Simulation summary

Within MACE-MPA-0 (machine-learned potential), CuRhTi (space group I4mm, tetragonal) is found to have a mean atomic volume of 14.1 Å^3/atom.
Within WC, Cu2RhMg (space group P4/mmm, tetragonal) is found to have an electronic density of states near the Fermi level (within about 0.2 eV) of 0.545 states/eV per atom and an average electron speed at the Fermi level of 4.563 10⁵ m/s.
Within DFT (r2SCAN), ZnCd4STe4 (space group R3m, rhombohedral) is found to have a frequency of the lowest Γ-point optical mode (negative values denote imaginary frequencies) of 21.93 cm-1.
Ga6PAs4Sb (space group Pmm2, orthorhombic) was studied in PET-OMAD-S (machine-learned potential), where its Debye characteristic temperature from elastic data equals 305.3 K.
Within DFT-PBEsol, AlScF6 (space group Fm-3m, cubic) is found to have a ν_VRH of 0.286, a v_L (polycrystal) of 8.131 km s⁻¹, a polycrystalline shear wave velocity of 4.450 km s⁻¹ and a Debye characteristic temperature from elastic data of 614.6 K.
SnRhSr (space group P4/nmm, tetragonal) (+2% uniaxial strain parallel to [110]) was studied in DFT-PBEsol, where its electronic density of states near the Fermi level (within about 0.2 eV) equals 0.823 states/eV per atom, its E_strain equals 2.538 meV/atom and its uniaxial stress (+ tensile, − compressive) equals 1.200 GPa.
COTe (space group R3m) was studied in LDA+SOC, where its computed minimum direct band gap equals 2.783 eV.
TiTa2B6 (space group P6/mmm, hexagonal) was studied in SevenNet-0 (machine-learned potential), where its frequency of the lowest Γ-point optical mode (negative values denote imaginary frequencies) equals 105.3 cm-1.